{"compound": "LuAgSSe", "space_group": "R-3m", "method": "DFT-PBEsol", "static permittivity": 21.7}
{"compound": "Ag2CdZn3Al2S8", "space_group": "P1", "method": "DFT-PBEsol", "static permittivity": 8.8}
{"compound": "CdZn3S4", "space_group": "R3m", "method": "DFT-PBEsol", "static permittivity": 9.3}
{"compound": "aluminum nitride (AlN)", "space_group": "Fm-3m", "system": "biaxial ε∥ = -2.4%, (001) plane", "experiment": "unstrained AlN (P63mc): static permittivity 8.9 (at 1 GHz)", "method": "r²SCAN+D3(BJ)-ATM", "static permittivity": 17.5}
{"compound": "AlInWO6", "space_group": "P312", "system": "-2% biaxial strain in the (10-10) plane", "method": "DFT-PBEsol", "static permittivity": 25.6}
{"compound": "strontium calcium oxide (SrCaO2)", "space_group": "I4_1/amd", "system": "under uniaxial strain of +3% in the [110] direction", "method": "DFT-r2SCAN", "static permittivity": 24.6}
{"compound": "Ba3P2O8", "space_group": "R-3m", "system": "+4.5% shear strain between [1-100] and [11-20]", "method": "DFT-r2SCAN", "static permittivity": 13.5}
{"compound": "beryllium carbide (Be2C3)", "space_group": "Pnnm", "system": "under uniaxial strain of +1.2% in the [010] direction", "method": "DFT-PBEsol", "static permittivity": 13.3}
{"compound": "InPS3Se", "space_group": "P1", "system": "+1.5% uniaxial strain along [001]", "method": "DFT-r2SCAN", "static permittivity": 8.7}
{"compound": "Li5HF4", "space_group": "R-3m", "method": "DFT-r2SCAN", "static permittivity": 9.1}
{"compound": "BeZn4Se2Te3", "space_group": "Cm", "system": "P = 2 GPa", "method": "DFT-r2SCAN", "static permittivity": 9.6}
{"compound": "KNa2SbO4", "space_group": "I-42m", "method": "r²SCAN+D3(BJ)", "static permittivity": 6.6}
{"compound": "Mg2Zn2SSe3", "space_group": "P3m1", "system": "-1% uniaxial strain along [11-20]", "method": "DFT-r2SCAN", "static permittivity": 8.1}
{"compound": "potassium nitride (KN3)", "space_group": "R-3m", "experiment": "KN3 (I4/mcm): static permittivity 6.9", "method": "DFT-PBEsol", "static permittivity": 4.5}
{"compound": "CdZn5S4Se2", "space_group": "P3m1", "method": "DFT-PBEsol", "remark": "doubtful", "static permittivity": 9.8}
{"compound": "LaSeO3F", "space_group": "P-1", "system": "uniaxially strained by -4.5% along [001], zero transverse strain", "method": "DFT-r2SCAN", "static permittivity": 8.7}
{"compound": "BaSrAg2S2Se", "space_group": "Cm", "system": "at 2 GPa", "method": "DFT-PBEsol", "remark": "doubtful", "static permittivity": 13.1}
{"compound": "RbNa2SbO4", "space_group": "I-42m", "method": "DFT-PBEsol", "static permittivity": 6.8}
{"compound": "InAl4Sb5", "space_group": "Imm2", "system": "+3% biaxial strain in the (001) plane, other dimensions held", "method": "DFT-r2SCAN", "remark": "doubtful", "static permittivity": 13.4}
{"compound": "KLi4NBr2", "space_group": "R-3m", "method": "DFT-r2SCAN", "static permittivity": 9.8}
{"compound": "RhClBr2", "space_group": "C2/m", "method": "r²SCAN+D3(BJ)-ATM", "static permittivity": 6.2}
{"compound": "tin lead titanium oxide (SnPbTi2O6)", "space_group": "I4mm", "method": "DFT-PBEsol", "static permittivity": 48.6}
{"compound": "gold gallium sulfide (AuGaS2)", "space_group": "P4_2/m", "system": "cell parameters taken from AuAlS2", "method": "DFT-PBEsol", "static permittivity": 6.7}
{"compound": "zircon-type LuVO4", "space_group": "I41/amd", "system": "at 6 GPa", "method": "DFT-r2SCAN", "static permittivity": 10.8}
{"compound": "Ag2AuTlTiTe4", "space_group": "P-42m", "method": "DFT-PBEsol", "remark": "doubtful", "static permittivity": 11.7}
{"compound": "barium cadmium magnesium telluride (BaCdMgTe3)", "space_group": "Cmcm", "method": "DFT-r2SCAN", "static permittivity": 21.6}
{"compound": "magnesium titanium oxide (Mg2TiO4)", "space_group": "P-3m1", "system": "+1.5% [1-100]/[0001] shear strain", "experiment": "unstrained Mg2TiO4 (Fd-3m): static permittivity 14.51 (ceramic, microwave frequency)", "method": "DFT-PBEsol", "static permittivity": 9.9}
{"compound": "BaTiF6", "space_group": "R-3m", "system": "+1.2% uniaxial strain along [11-20]", "method": "DFT-r2SCAN", "static permittivity": 10.7}
{"compound": "baddeleyite-type TiO2", "space_group": "P21/c", "experiment": "TiO2 (rutile, P42/mnm): static permittivity 100 (ceramic)", "method": "DFT-PBEsol", "static permittivity": 27.4}
{"compound": "SrCaAl2Si2O8F2", "space_group": "C2", "system": "-2.25% biaxial strain in the (010) plane", "method": "DFT-r2SCAN", "static permittivity": 8.7}
{"compound": "MgGePAs", "space_group": "I212121", "method": "DFT-r2SCAN", "static permittivity": 11.3}
{"compound": "La2LuScO6", "space_group": "P-6m2", "method": "r²SCAN+D3(BJ)-ATM", "static permittivity": 16.4}